Simulation summary

| Formula | Space group | System | Theory | Theoretical Eg [eV] |
|---|---|---|---|---|
| Y₄ZnC₂Bi(11-20) slab | P-6m2 | film thickness 5.4 Å | HSE06 | 0.00 |
| distorted perovskite calcium hafnium sulfide(1 0 0) slab | - | film thickness 7.0 Å | GW (G0W0 from r²SCAN) | 3.90 |
| Si₄PN₃ | C2/m | - | r²SCAN0 | 1.61 |
| La5NO2S4 | C2/m | - | M05 | 3.33 |
| Mo₃GeSi₅(0 1 0) slab | Imm2 | film thickness 4.8 Å | HSE06 | 0.00 |
| ZnHg2Te3 | Cmc21 | - | CAM-B3LYP | 2.97 |
| Mg8SeTe7 | Pmm2 | - | B3LYP | 3.38 |
| intermetallic MnIr₂Al₄ | - | (0001) slab, slab thickness of about 13 Å, surface indexed in the ordered cell | HSE06 | 0.00 |